Calculated properties

harmonic transition-state theory on r2SCAN+rVV10//rev-vdW-DF2 predicts that the reaction AlH(Cp)* → Al(Cp)* + H* on Al-terminated RuAl(100) (remark: the same calculation in rev-vdW-DF2 missed its lab check on barriers) has a log10 of the forward rate constant in s⁻¹ (200 °C) of 4.2, a log10 of the forward rate constant in s⁻¹ (300 °C) of 5.8, a log10 of the forward rate constant in s⁻¹ (400 °C) of 7.0 and a log10 of the backward rate constant in s⁻¹ (300 °C, per site at unit coverages) of 12.7.
harmonic transition-state theory on rev-vdW-DF2 predicts that *CH2C(C)C + *O → *CHC(C)C + *OH on Ru(10-15) (remark: this method missed its lab check on barriers) has a log10 of the forward rate constant in s⁻¹ (200 °C, per site at unit coverages) of -7.3, a log10 of the forward rate constant in s⁻¹ (300 °C, per site at unit coverages) of -3.8, a log10 of the forward rate constant in s⁻¹ (400 °C, per site at unit coverages) of -1.3 and a log10 of the backward rate constant in s⁻¹ (300 °C, per site at unit coverages) of 4.2.
harmonic transition-state theory on RPBE//rev-vdW-DF2 predicts that the reaction cyclo[C(CH)CCCHCH]* → CHC(C)CHCHC* on Si-terminated NiSi2(111) (remark: the saddle has no imaginary mode on a rigid slab) has a log10 of the forward rate constant in s⁻¹ (200 °C) of -5.6, a log10 of the forward rate constant in s⁻¹ (300 °C) of -2.3 and a log10 of the forward rate constant in s⁻¹ (400 °C) of 0.0.
harmonic transition-state theory on rev-vdW-DF2 predicts that the reaction Ir(CO)* → Ir* + CO* on Ir(111) precovered with 5.8 CO per nm² (in-plane cell area 1.03 nm²) (remark: this method missed its lab check on clean surfaces' barriers; may be too fast, as any rise to the separated fragments isn't counted) has a log10 of the forward rate constant in s⁻¹ (200 °C) of 3.5, a log10 of the forward rate constant in s⁻¹ (300 °C) of 5.0 and a log10 of the forward rate constant in s⁻¹ (400 °C) of 6.1.
harmonic transition-state theory on rev-vdW-DF2 gives cyclo[CCHCHCHCHCH]* + O* → cyclo[CCHCHCCHCH]* + OH* on W(110) (remark: this method missed its lab check on barriers) a log10 of the forward rate constant in s⁻¹ (200 °C, per site at unit coverages) of -2.7, a log10 of the forward rate constant in s⁻¹ (300 °C, per site at unit coverages) of 0.0, a log10 of the forward rate constant in s⁻¹ (400 °C, per site at unit coverages) of 1.9 and a log10 of the backward rate constant in s⁻¹ (300 °C, per site at unit coverages) of 10.1.
harmonic transition-state theory on optB88-vdW//rev-vdW-DF2 predicts that the reaction Ti(N(CH3)2)Cl* → Ti(N(CH3)2)* + Cl* on N/Ti-terminated TiN(100) (remark: the same calculation in rev-vdW-DF2 missed its lab check on barriers) has a log10 of the forward rate constant in s⁻¹ (200 °C) of -4.0, a log10 of the forward rate constant in s⁻¹ (300 °C) of -1.1, a log10 of the forward rate constant in s⁻¹ (400 °C) of 1.0 and a log10 of the backward rate constant in s⁻¹ (300 °C, per site at unit coverages) of 12.1.
harmonic transition-state theory on RPBE//rev-vdW-DF2 predicts that the reaction MoCp(CO)2(NO)* + O* → Mo(CO)2(NO)* + cyclo[CH(O)CHCHCHCH]* on Mo(111) (remark: only an estimate, as no saddle converged) has a log10 of the forward rate constant in s⁻¹ (200 °C, per site at unit coverages) of -13.3, a log10 of the forward rate constant in s⁻¹ (300 °C, per site at unit coverages) of -8.9, a log10 of the forward rate constant in s⁻¹ (400 °C, per site at unit coverages) of -5.8 and a log10 of the backward rate constant in s⁻¹ (300 °C, per site at unit coverages) of -0.3.
harmonic transition-state theory on optB88-vdW//rev-vdW-DF2 predicts that the reaction CH3CH(CH3)OH* → CH3CH(CH2)OH* + H* on Cu(111) (remark: the same calculation in rev-vdW-DF2 missed its lab check on barriers) has a log10 of the forward rate constant in s⁻¹ (200 °C) of -3.1, a log10 of the forward rate constant in s⁻¹ (300 °C) of -0.5, a log10 of the forward rate constant in s⁻¹ (400 °C) of 1.4, a log10 of the backward rate constant in s⁻¹ (300 °C, per site at unit coverages) of 7.1 and a log10 of the reaction probability per collision from the gas (300 °C) of -11.6.
harmonic transition-state theory on rev-vdW-DF2 predicts that SiHCl2* decomposition to SiCl2* + H* on the Si termination of C49-TiSi2(021) in the a < c < b cell setting (remark: this method missed its lab check on barriers) has a log10 of the forward rate constant in s⁻¹ (200 °C) of 8.7, a log10 of the forward rate constant in s⁻¹ (300 °C) of 9.5, a log10 of the forward rate constant in s⁻¹ (400 °C) of 10.1 and a log10 of the backward rate constant in s⁻¹ (300 °C, per site at unit coverages) of 7.2.
harmonic transition-state theory on RPBE//rev-vdW-DF2 gives CH3CH2CH3(a) → CH3CH2CH2(a) + H(a) on the Ni(111) facet (remark: the reactant is unbound in this method, so this means little) a log10 of the forward rate constant in s⁻¹ (200 °C) of 1.9, a log10 of the forward rate constant in s⁻¹ (300 °C) of 3.7 and a log10 of the forward rate constant in s⁻¹ (400 °C) of 4.9.
harmonic transition-state theory on RPBE//rev-vdW-DF2 gives the reaction C2H6* → 2 CH3* on Si-terminated tetragonal MoSi2(112) (remark: the reactant is unbound in this method, so this means little) a log10 of the forward rate constant in s⁻¹ (200 °C) of -8.5, a log10 of the forward rate constant in s⁻¹ (300 °C) of -4.8 and a log10 of the forward rate constant in s⁻¹ (400 °C) of -2.2.
harmonic transition-state theory on r2SCAN+rVV10//rev-vdW-DF2 gives Ta(NH3)Br2* → TaBr2* + NH3* on the N-terminated ε-TaN(10-11) surface (remark: the same calculation in rev-vdW-DF2 missed its lab check on barriers) a log10 of the forward rate constant in s⁻¹ (200 °C) of 6.4, a log10 of the forward rate constant in s⁻¹ (300 °C) of 7.4, a log10 of the forward rate constant in s⁻¹ (400 °C) of 8.1 and a log10 of the backward rate constant in s⁻¹ (300 °C, per site at unit coverages) of 4.4.
harmonic transition-state theory on r2SCAN+rVV10//rev-vdW-DF2 gives the dissociation of adsorbed C2H2 into adsorbed CHC and H on the Al/Ni-terminated NiAl(110) surface (remark: the same calculation in rev-vdW-DF2 missed its lab check on barriers) a log10 of the forward rate constant in s⁻¹ (200 °C) of -1.0, a log10 of the forward rate constant in s⁻¹ (300 °C) of 1.5, a log10 of the forward rate constant in s⁻¹ (400 °C) of 3.3, a log10 of the backward rate constant in s⁻¹ (300 °C, per site at unit coverages) of 3.3 and a log10 of the reaction probability per collision from the gas (300 °C) of 0.0.
harmonic transition-state theory on RPBE//rev-vdW-DF2 gives the reaction Pt(acac)2* + H* → Pt(acac)* + Hacac* on Si-terminated PtSi(011) (axes b < a < c) (Hacac: acetylacetone (enol), acac: acetylacetonate) (remark: a much lower path may exist; DFT didn't follow the whole path) a log10 of the forward rate constant in s⁻¹ (200 °C, per site at unit coverages) of -8.9, a log10 of the forward rate constant in s⁻¹ (300 °C, per site at unit coverages) of -5.3, a log10 of the forward rate constant in s⁻¹ (400 °C, per site at unit coverages) of -2.8 and a log10 of the backward rate constant in s⁻¹ (300 °C, per site at unit coverages) of -20.0.
harmonic transition-state theory on rev-vdW-DF2 gives CH2N* ⟶ HCN* + H* at the Ni-terminated (100) facet of δ-phase Ni2Si (lattice constants b < a < c) (remark: this method missed its lab check on barriers) a log10 of the forward rate constant in s⁻¹ (200 °C) of 6.8, a log10 of the forward rate constant in s⁻¹ (300 °C) of 7.9, a log10 of the forward rate constant in s⁻¹ (400 °C) of 8.7 and a log10 of the backward rate constant in s⁻¹ (300 °C, per site at unit coverages) of 8.4.
harmonic transition-state theory on r2SCAN+rVV10//rev-vdW-DF2 gives the reaction cyclo[CH(SiCl2)CHCHCHCH]* → cyclo[CH(SiCl)CHCHCHCH]* + Cl* on Ni/Si-terminated NiSi(111) (remark: the same calculation in rev-vdW-DF2 missed its lab check on barriers) a log10 of the forward rate constant in s⁻¹ (200 °C) of 10.1, a log10 of the forward rate constant in s⁻¹ (300 °C) of 10.7, a log10 of the forward rate constant in s⁻¹ (400 °C) of 11.1 and a log10 of the backward rate constant in s⁻¹ (300 °C, per site at unit coverages) of 8.0.
harmonic transition-state theory on rev-vdW-DF2 predicts that *Si3H8 decomposition to *SiH3SiH2 + *SiH3 over the Si-terminated (021) facet of ZrSi2 (lattice constants c < a < b) (remark: this method missed its lab check on barriers; a pose with a barely broken bond is lower; the saddle is mainly another motion than the bond's breaking) has a log10 of the forward rate constant in s⁻¹ (200 °C) of 11.3, a log10 of the forward rate constant in s⁻¹ (300 °C) of 11.4 and a log10 of the forward rate constant in s⁻¹ (400 °C) of 11.5.
harmonic transition-state theory on rev-vdW-DF2 predicts that the reaction Al(CH3)* + H* → Al* + CH4* on Al-terminated γ-TiAl(110) (remark: this method missed its lab check on barriers) has a log10 of the forward rate constant in s⁻¹ (200 °C, per site at unit coverages) of -11.0, a log10 of the forward rate constant in s⁻¹ (300 °C, per site at unit coverages) of -6.9, a log10 of the forward rate constant in s⁻¹ (400 °C, per site at unit coverages) of -3.9 and a log10 of the backward rate constant in s⁻¹ (300 °C, per site at unit coverages) of 0.2.
harmonic transition-state theory on RPBE//rev-vdW-DF2 predicts that the elementary step Al(CH3CH(CH2)CH3)3F* + IrF5* → Al(CH3CH(CH2)CH3)2F* + Ir(CH3CH(CH2)CH3)F5* on the mixed Al/Ir termination of IrAl(110) (remark: a bond is so stretched that an adsorbate may be little more than its pieces; the path may rise further; the barrier may be far too high, as the path may not begin at the reactant's lowest pose; the path may not begin at the reactant's pose; only an estimate, as no saddle converged) has a log10 of the forward rate constant in s⁻¹ (200 °C, per site at unit coverages) of -18.9, a log10 of the forward rate constant in s⁻¹ (300 °C, per site at unit coverages) of -13.3, a log10 of the forward rate constant in s⁻¹ (400 °C, per site at unit coverages) of -9.3 and a log10 of the backward rate constant in s⁻¹ (300 °C, per site at unit coverages) of -18.9.
harmonic transition-state theory on r2SCAN+rVV10//rev-vdW-DF2 gives HCO* → CO* + H* on Rh(111) at a CO precoverage of 6.0 nm⁻² (in-plane cell area 1.01 nm²) (remark: the same calculation in rev-vdW-DF2 missed its lab check on clean surfaces' barriers; the slab's lower magnetic state isn't used) a log10 of the forward rate constant in s⁻¹ (200 °C) of 9.2, a log10 of the forward rate constant in s⁻¹ (300 °C) of 9.9, a log10 of the forward rate constant in s⁻¹ (400 °C) of 10.4 and a log10 of the backward rate constant in s⁻¹ (300 °C, per site at unit coverages) of 0.0.
harmonic transition-state theory on rev-vdW-DF2 predicts that the dissociation of adsorbed SiCl2F into adsorbed SiCl2 and F on the Co/Si-terminated CoSi(100) surface (remark: this method missed its lab check on barriers) has a log10 of the forward rate constant in s⁻¹ (200 °C) of 8.1, a log10 of the forward rate constant in s⁻¹ (300 °C) of 8.9, a log10 of the forward rate constant in s⁻¹ (400 °C) of 9.5 and a log10 of the backward rate constant in s⁻¹ (300 °C, per site at unit coverages) of 12.7.
harmonic transition-state theory on r2SCAN+rVV10//rev-vdW-DF2 predicts that the reaction MoO2(NH3)* → MoO2* + NH3* on Mo/N-terminated β-Mo2N(001) (remark: the same calculation in rev-vdW-DF2 missed its lab check on barriers) has a log10 of the forward rate constant in s⁻¹ (200 °C) of 5.8, a log10 of the forward rate constant in s⁻¹ (300 °C) of 7.1 and a log10 of the forward rate constant in s⁻¹ (400 °C) of 7.9.
harmonic transition-state theory on optB88-vdW//rev-vdW-DF2 predicts that the reaction dmap* → CH3N(CH3)CH2C(CH3)O* + H* on Al-terminated θ-CuAl2(001) (dmap: 1-dimethylamino-2-propoxide) (remark: the same calculation in rev-vdW-DF2 missed its lab check on barriers; the saddle has no imaginary mode on a rigid slab) has a log10 of the forward rate constant in s⁻¹ (200 °C) of -4.0, a log10 of the forward rate constant in s⁻¹ (300 °C) of -1.0, a log10 of the forward rate constant in s⁻¹ (400 °C) of 1.1 and a log10 of the backward rate constant in s⁻¹ (300 °C, per site at unit coverages) of 0.1.
harmonic transition-state theory on r2SCAN+rVV10//rev-vdW-DF2 predicts that the reaction SiH3N(CH3)2* → SiH2N(CH3)2* + H* on Si-terminated CoSi2(111) precovered with 16.1 Si per nm² (1.12 nm² cell) (remark: the same calculation in rev-vdW-DF2 missed its lab check on clean surfaces' barriers; may be too fast, as any rise to the separated fragments isn't counted) has a log10 of the forward rate constant in s⁻¹ (200 °C) of 8.8, a log10 of the forward rate constant in s⁻¹ (300 °C) of 9.4, a log10 of the forward rate constant in s⁻¹ (400 °C) of 9.8 and a log10 of the reaction probability per collision from the gas (300 °C) of -1.0.
harmonic transition-state theory on RPBE//rev-vdW-DF2 predicts that the reaction SiF3I* → SiF2I* + F* on Si-terminated TaSi2(10-12) (remark: a lower path, on which other bonds change too, may exist; the reactant is unbound in this method, so this means little) has a log10 of the forward rate constant in s⁻¹ (200 °C) of 0.7, a log10 of the forward rate constant in s⁻¹ (300 °C) of 2.7 and a log10 of the forward rate constant in s⁻¹ (400 °C) of 4.1.
harmonic transition-state theory on rev-vdW-DF2 gives the reaction NH2* → NH* + H* on Al/Co-terminated CoAl(110) (remark: this method missed its lab check on barriers) a log10 of the forward rate constant in s⁻¹ (200 °C) of 9.3, a log10 of the forward rate constant in s⁻¹ (300 °C) of 10.0, a log10 of the forward rate constant in s⁻¹ (400 °C) of 10.5 and a log10 of the backward rate constant in s⁻¹ (300 °C, per site at unit coverages) of 3.3.